Calculated properties

bare amorphous HfO2, surface Hf atom (bonded to 5 O, and to Br of the adsorbate; 1.7 Å below the adsorbate-free surface's top heavy atom) beside reacted HBr (split into Br (on Hf) and H (on O)), coverage 0.84 per nm²; r²SCAN on r²SCAN+rVV10 geometries (remark: one small patch, and a learned potential made the glass; other products may be lower); Hf Bader charge (ground state): 2.58 e; final-state Bader charge of Hf, including the core-hole charge: 2.65 e